We ran r2SCAN+rVV10 with HSE06 band edges on tetragonal LiOH(001) on top of cubic C(100) and found that its valence offset (film less substrate) is -0.31 eV and its conduction offset (film less substrate) is 0.57 eV.

When O in place of P at the interface of In0.5Al0.5P on In0.5Ga0.5P(001) (1.55×10¹⁴ per cm²) is calculated with HSE06 hybrid DFT, the energy relative to the main interface site (in place of P, in the interior of In0.5Ga0.5P) is 0.89 eV, the energy relative to the main interface site (in place of P, in the second atomic layer of In0.5Al0.5P) is 0.00 eV and the energy relative to the main interface site (in place of P, in the interior of In0.5Al0.5P) is 0.01 eV.

When the triclinic HfZrO4(001) [baddeleyite (001)]/hexagonal CdSe(11-20) interface is calculated with r2SCAN+rVV10, the work of separation is 0.67 J/m², the shortest distance across is 2.24 Å and the interface dipole is 0.22 eV.

We ran r2SCAN meta-GGA on WSi2 on AlN(10-10) and found that its interface energy is 2.70 J/m².

When AlAs0.8125Sb0.1875/Al0.3125Ga0.6875As0.8125Sb0.1875 on InP(001) is calculated with HSE06 with spin–orbit coupling, the electron barrier from the first layer into the second is -0.055 eV, the hole barrier from the first layer into the second is -0.361 eV, the calculated first layer's gap is 1.491 eV and the calculated second layer's gap is 1.075 eV.

When monoclinic CuNbO3(021) with a tetragonal CoSn2(110) overlayer is calculated with r2SCAN+rVV10 with HSE06 band edges (remark: this method failed a lab check: a barrier's change between two metals on one substrate), the electron barrier is 0.77 eV and the hole barrier is 1.47 eV.

We ran r2SCAN meta-GGA on Al0.5Si0.5O0.39N0.91/GaN (remark: a learned potential made the glass) and found that its insulator density is 2.695 g/cm³ and its insulator's optical permittivity is 3.423.

When NiSi on AlAs(110) is calculated with r2SCAN with HSE06 band edges (remark: this method failed a lab check: a barrier's change between two contacts on one III–V crystal; this method failed a lab check: a barrier's change between two nitrides or other such compounds on Si or Ge), the electron barrier is 0.81 eV and the hole barrier is 1.18 eV.

We ran r2SCAN with HSE06 band edges on a MoP/ZnO(0001) Schottky contact (remark: this method failed its lab check) and found that its electron barrier is 0.97 eV and its hole barrier is 1.53 eV.

We ran r2SCAN+rVV10 with HSE06 band edges on orthorhombic CaMnO3(010) with a fcc Ni(100) overlayer (remark: this method failed a lab check: a barrier's change between two metals on one substrate) and found that its electron barrier is -0.19 eV and its hole barrier is 2.10 eV.

We ran r2SCAN+rVV10 on the tetragonal Hf3Si2(111)/cubic LaMg(100) interface and found that its work of separation is 2.46 J/m², its shortest distance across is 2.77 Å and its contact potential is 1.82 eV.

We ran r2SCAN with HSE06 band edges on a TiCu/ZnO(0001) Schottky contact (remark: this method failed its lab check) and found that its electron barrier is -0.79 eV and its hole barrier is 3.29 eV.